First-principles data

When ScHf₈TiN₁₂ [C2/m] is calculated with LDA, the ρ is 10.89 g/cm3, the energy above the convex hull of competing phases is 30 meV per atom and the density of states at the Fermi energy is 0.20 per eV per atom.
When ZnSc2Se4 [Pnma] is calculated with r²SCAN, the ρ is 4.70 g/cm3, the energy above the convex hull of competing phases is 35 meV per atom and the E_coh is 4.42 eV/atom.
We ran r²SCAN on Ba₃InN [Pm3̄m] and found that its largest local moment is 0.65 μ_B, its net magnetization is 0.00 T, its abs(P(EF)) is 0.00 % and its lowest energy among non-FM spin configurations, referenced to FM is -15 meV per magnetic atom.
We ran r²SCAN on MgAl₂Ta₂WN₆ [Cmcm] and found that its formation energy per atom is -1.28 eV/atom.
We ran HSE06 on orthorhombic lanthanum lutetium oxide and found that its formation energy per atom is -3.60 eV/atom.
When the (001) surface of TiMoTe [I4/mmm] is calculated with r²SCAN (remark: on (001), next to Ti), the r²SCAN barrier height Eb for dissociative chemisorption of gaseous H₂O is 0.43 eV, the kinetic barrier to dissociation of surface-bound H₂O with the r2SCAN meta-GGA is 1.19 eV, the r2SCAN transition-state energy for H₂O dissociation is 0.43 eV and the H₂O dissociated-state energy with the fragments next to each other (r2SCAN meta-GGA) is -0.46 eV.
We ran r2SCAN+rVV10 on MgCuGaSn₃As₆ [P3m1] and found that its formation energy per atom is -0.12 eV/atom.
When CuI (F-43m) is measured, the band gap is 2.95 eV (sphalerite, 298 K, direct). We ran an optimally tuned hybrid with spin-orbit coupling on gamma-cuprous iodide [F4̄3m] and found that its calculated energy band gap is 3.00 eV.